Pt₅GeSi [#123] | DFT-r2SCAN | L*: 84 | a* value: 1 | CIE 1976 b* coordinate: 1 | C*: 1
K₂AgAuS₂ [#12] | r2SCAN+rVV10 | electron DOS effective mass: 0.76 m0 | effective density of states in the conduction band at room temperature: 1.7e+19 cm⁻³ | energy offset of the second conduction band from the first: 0.07 eV | effective mass of a hole (m*h): 1.2 m0 | hole DOS effective mass: 1.3 m0 | valence band effective density of states Nv at room temperature: 3.7e+19 cm⁻³
ScZr₂NiAu₂Al₃ [#38] | DFT-r2SCAN | elastic stiffness constant C44: 59.7 GPa | elastic stiffness constant C55: 95.5 GPa | elastic stiffness constant C66: 91.5 GPa
C20H16Cl2N2O4Zn2 [P-1] | r2SCAN+rVV10 shifted to the HSE06 gap | direct absorption onset at α = 1 μm⁻¹: 4.48 eV | calculated blueshift of the absorption onset from the bandgap: 0.01 eV | direct absorption onset at α = 10 μm⁻¹: 4.53 eV | α_dir(589 nm): 0.00 per μm | ideal solar cell efficiency η (thickness L = 0.5 μm, direct absorption): 0.0 %
Mg₂Ta₂O₇ [#2] | r2SCAN shifted to the HSE06 gap | direct absorption onset at α = 1 μm⁻¹: 5.83 eV | calculated blueshift of the absorption onset from the bandgap: 0.25 eV | direct absorption onset at α = 10 μm⁻¹: 5.96 eV | α_dir(589 nm): 0.00 per μm | ideal solar cell efficiency η (thickness L = 0.5 μm, direct absorption): 0.0 %
Cs₂K₂B₁₀O₁₇ [#15] | DFT-HSE06 | calculated smallest direct gap: 6.38 eV | calculated band gap including spin-orbit coupling: 6.35 eV
Nb₄CuGaC₂ [#187] | DFT-r2SCAN | bare Drude plasma energy: 2.89 eV | lowest bare plasma energy over all polarisations: 1.97 eV | energy of the lowest-lying plasmon: 18.82 eV | percentage of solar radiation absorbed by an opaque slab: 44 % | luminous transmittance of a 10 nm thick film: 26 % | spectral width of the indefinite-permittivity range: 0.00 eV
Fr2BrCl [R-3m] | r2SCAN+rVV10 | E_f: -2.08 eV atom⁻¹
HoNiGe3 [Cmmm] | DFT-r2SCAN | avg. Bader vol. (Ho): 16.3 Å³ | avg. Bader vol. (Ni): 13.9 Å³ | avg. Bader vol. (Ge): 19.3 Å³
CsRh(SO₄)₂ [#147] | DFT-r2SCAN | avg. Bader vol. (Cs): 36.0 Å³ | avg. Bader vol. (Rh): 11.8 Å³ | avg. Bader vol. (S): 3.6 Å³ | avg. Bader vol. (O): 14.8 Å³
Y3TiNi8 [R3m] | DFT-r2SCAN | incompressibility: 139 GPa
ScHfNiRh [#216] | DFT-r2SCAN (remark: metallic, and in good metals electrons carry most of the heat) | bulk-to-shear modulus ratio: 3.15 | longitudinal elastic wave velocity (vl): 4.74 km/s | transverse speed of sound: 2.24 km/s | Debye-averaged speed of sound: 2.52 km/s | θ_Debye: 295 K | theoretical minimum κL: 0.80 W/mK
CuCrAsO₆ [#102] | r2SCAN+U | principal component of the electric field gradient at the copper site: 0.20 ×10²¹ V/m² | asymmetry parameter of the electric field gradient at Cu: 0.63 | magnitude of CQ(Cu): 1.08 MHz | highest-frequency Cu NQR line: 0.576 MHz | principal component of the electric field gradient at the chromium site: -8.48 ×10²¹ V/m² | asymmetry parameter of the electric field gradient at Cr: 0.15
Zr₂TiNi₂Pd₂As₄ [#6] | DFT-r2SCAN | density of electronic states at εF: 0.17 per eV per atom
Rb2KGa3F12 [R-3m] | r2SCAN with spin–orbit coupling | band gap Eg including spin-orbit coupling (r2SCAN): 6.56 eV
Hf₂TaGa₂ [#127] | DFT-r2SCAN | density of electronic states at εF: 0.64 per eV per atom
LuPuO₄ [#123] | DFT-r2SCAN | E_f: -3.45 eV atom⁻¹
HoPtGe₂ [#71] | DFT-r2SCAN | bare Drude plasma energy: 3.49 eV | lowest bare plasma energy over all polarisations: 2.46 eV | energy of the lowest-lying plasmon: 16.80 eV | percentage of solar radiation absorbed by an opaque slab: 49 % | luminous transmittance of a 10 nm thick film: 24 % | spectral width of the indefinite-permittivity range: 0.00 eV
Rh₂Se₃ [#167] | DFT-HSE06 | calculated energy gap: 0.29 eV
β-Ca₂SiO₄ [#14] | DFT-HSE06 | calculated energy gap: 6.65 eV
SrRhZn₂Ga [#123] | DFT-r2SCAN | 4d-projected electron count per Rh site in the occupied bands: 8.7 | EF-referenced center of mass of the occupied Rh 4d partial DOS: -3.11 eV | 3d-projected electron count per Zn site in the occupied bands: 10 | EF-referenced center of mass of the occupied Zn 3d partial DOS: -7.40 eV | 4s-projected electron count per Ga site in the occupied bands: 1.5 | EF-referenced center of mass of the occupied Ga 4s partial DOS: -6.53 eV
Sc₃MgZn₄ [#139] | DFT-r2SCAN | closest Mg–Zn contact distance: 2.83 Å | closest Sc–Zn contact distance: 2.83 Å
hexagonal LiAl₂(OH)₆Br | r2SCAN with spin–orbit coupling | band gap Eg including spin-orbit coupling (r2SCAN): 5.07 eV
HfTiFe₂Rh₂Al₂ [#115], iron-57 Mössbauer spectra | DFT-r2SCAN | Fe isomer shift δ (vs. α-Fe): 0.24 mm/s | quadrupole splitting ΔEQ of Fe: -0.05 mm/s | principal component of the electric field gradient at the iron site: -0.29 ×10²¹ V/m² | asymmetry parameter of the electric field gradient at Fe: 0.77
Sb₂Te [#63] | DFT-HSE06 | calculated band gap including spin-orbit coupling: 0.00 eV
MnRu₃ [#194] | DFT-r2SCAN | 3d-projected electron count per Mn site in the occupied bands: 5.5 | EF-referenced center of mass of the occupied Mn 3d partial DOS: -3.02 eV | 4d-projected electron count per Ru site in the occupied bands: 7.2 | EF-referenced center of mass of the occupied Ru 4d partial DOS: -3.11 eV
Y₄PtAg [#216] | DFT-r2SCAN | E_f: -0.61 eV atom⁻¹
Sc₃PtIn₃Sn₂ [#189] | DFT-r2SCAN | interband part of Im ε(ω) at a photon energy of 3 eV: 24 | interband part of Im ε(ω) at a photon energy of 5 eV: 8.7
BiNbO₄ [#15] | DFT-r2SCAN | volumetric mass density: 6.53 g/cm3; vs experiment: BiNbO4 (phase not stated): density 7.297 g/cm³ (from XRD lattice parameters)
MgRh₅Zn₆ [#71] | DFT-r2SCAN | 4d-projected electron count per Rh site in the occupied bands: 8.8 | EF-referenced center of mass of the occupied Rh 4d partial DOS: -2.07 eV | 3d-projected electron count per Zn site in the occupied bands: 10 | EF-referenced center of mass of the occupied Zn 3d partial DOS: -7.00 eV
GdNiIn [#189] | DFT-r2SCAN | Gd local moment: 7.15 Bohr magnetons
MgCuSn [F-43m] | DFT-r2SCAN | mean imaginary dielectric constant ε₂ due to interband transitions at wavelengths of 800 to 2500 nm: 12